DFT results

Calculations on intermetallic In₃Sn (Pmmn) with MACE-MPA-0 (machine-learned potential) (remark: without LO-TO splitting) yield a highest-frequency Γ mode without LO–TO splitting of 97 cm-1.
With AM05, we obtain for TaSbS₅ (I4mm) (under 20 GPa) an electronic density of states near the Fermi level (within about 0.2 eV) of 0.543 states/eV per atom.
Calculations on the sodium hydride NaH (Fm3̄m) with HSE06@PBE yield a calculated Eg of 4.85 eV.
Calculations on MgZnSn2O6 (R3) with revPBE yield a CBM effective mass of 0.23 mₑ.
With rev-vdW-DF2, we obtain for Mn₂AsCl (P4mm) (under +3% shear between [110] and [001]) a net spin moment of 0.00 Bohr magnetons per atom.
With PBE+D3(BJ), we obtain for the titanium tin selenide TiSnSe₄ (P2/m) (biaxially strained by -2% in the (100) plane) an electronic density of states near the Fermi level (within about 0.2 eV) of 0.271 states/eV per atom, a strain energy of 5.739 meV/atom and an average in-plane normal stress (+ tensile, − compressive) of -2.049 GPa.
With DFT (LDA), we obtain for the lead hydride PbH₂ (P4₁2₁2) a harmonic mean of the directional hole effective masses of 1.617 mₑ.
Calculations on the ruthenium cobalt silicide RuCo₄Si₁₀ (C2/m) (-0.75% strain applied along the [010] axis) with DFT (PBE) yield an electronic density of states near the Fermi level (within about 0.4 eV) of 0.351 states/eV per atom, a strain energy of 0.439 meV/atom and an applied uniaxial stress (σ > 0 for tension) of -1.337 GPa.
With DFT (PBE), we obtain for the lead hafnium titanium oxide Pb₂HfTiO₆ (Pmm2) (biaxially strained by -1% in the (001) plane) a longest O bond length in the first coordination shell of 2.089 Å and a (001) out-of-plane strain of 2.219 %.
In the lab, unstrained MnNiSb (C1b, F-43m) shows a saturation moment per atom of 1.28 μB. With DFT (r2SCAN), we obtain for the manganese nickel antimonide MnNiSb (F4̄3m) (fixed MnPtSb cell) a net spin moment of 1.41 Bohr magnetons per atom.
With rev-vdW-DF2, we obtain for PbGePBr (Pmn2₁) (biaxially strained by +2% in the (010) plane) a strain energy of 4.713 meV/atom and an average in-plane normal stress (+ tensile, − compressive) of 1.411 GPa.
Experimentally, unstrained SiC (4H, P63mc) has a hole mass of 1 m_e (density-of-states). Calculations on 4H-SiC (biaxially strained by -1% in the (0001) plane) with DFT (LDA) yield a harmonic mean of the directional hole effective masses of 0.783 mₑ, a strain energy of 4.026 meV/atom and an average in-plane normal stress (+ tensile, − compressive) of -6.523 GPa.